First-principles data

Sn4SiCGe4 in P1, under 2 GPa pressure | DFT (r2SCAN) | lattice constant a 5.735 Å | lattice constant b 6.927 Å | lattice constant c 7.003 Å | density 5.744 g/cm³ | mean distance to the nearest neighbour 2.287 Å | shortest distance from C to its first shell of neighbours 1.887 Å